Th2S3-type Ti2O3 [Pnma] (element: Ti) was studied in PBEsol+U+V, where its average linear-response Hubbard U equals 6.24 eV, its metal–ligand Hubbard ⟨V⟩ (LR) equals 1.09 eV and its d-state share of the valence band edge calculated with PBEsol+U+V equals 86 %.

V12Sr16O39 [P1] (element: V) was studied in PBEsol+U+V, where its average linear-response Hubbard U equals 6.60 eV, its metal–ligand Hubbard ⟨V⟩ (LR) equals 1.52 eV and its d-state share of the valence band edge calculated with PBEsol+U+V equals 39 %.

Ruddlesden-Popper Sr3Fe2O6 [I4/mmm] (element: Fe) was studied in PBEsol+U+V, where its average linear-response Hubbard U equals 6.28 eV, its metal–ligand Hubbard ⟨V⟩ (LR) equals 1.44 eV and its d-state share of the valence band edge calculated with PBEsol+U+V equals 14 %.